Simulation summary

Q: What does LAK + Landauer transport give for C at the (11-22)[1-100] symmetric tilt grain boundary in hcp Ru (interstitial, 1.06 solute atoms per nm²) (remark: the same calculation in r2SCAN missed its lab check on pure metals' clean boundaries; may not be converged)?
A: The solute-induced increase in specific grain boundary resistance is 0.004 fΩ m², the RA is 0.397 fΩ m², the mean electron reflection probability is 40.1 % and the area-normalised Landauer conductance, G/A is 1.010 ×10¹⁵ S/m².

Q: What does PBEsol + Landauer transport give for Si solute at a symmetric Σ11 (113)/[11̄0] tilt boundary in BCC Mo (Mo-site substitution, solute areal density 3.04 nm⁻²) (remark: the same calculation in r2SCAN missed its lab check on pure metals' clean boundaries; may not be converged)?
A: The solute-induced increase in specific grain boundary resistance is 0.25 fΩ m², the RA is 1.07 fΩ m², the mean electron reflection probability is 57.3 % and the area-normalised Landauer conductance, G/A is 0.5374 ×10¹⁵ S/m².

Q: What does r²SCAN + Landauer transport give for interstitial S at the asymmetric 52.2° grain boundary (3 -4 0)/(2 -11 10) (Σ75) in fcc Cu (site ranked 2 of 62 from the most stable by a learned potential, 1.04 solute atoms per nm²) (remark: this method missed its lab check on pure metals' clean boundaries)?
A: The solute-induced increase in specific grain boundary resistance is 0.107 fΩ m², the RA is 0.303 fΩ m², the mean electron reflection probability is 26.1 % and the area-normalised Landauer conductance, G/A is 0.8626 ×10¹⁵ S/m².